| compound | system | functional | remark | ground-state Bader charge of O [e] | Bader charge of O with the core hole (hole charge included) [e] |
|---|---|---|---|---|---|
| hydroxylated monoclinic HfO2(001), with 7.6 bridging OH per nm² | surface O atom (bonded to H and 2 Hf, and to Al of the adsorbate; 0.1 Å above the adsorbate-free surface's top heavy atom) beside the adsorbed product of the step O-H* + AlMe2Cl → O-AlMeCl* + CH4, coverage 0.95 per nm² | r2SCAN on r2SCAN+rVV10 geometries | the product may have lower forms | -1.39 | -1.04 |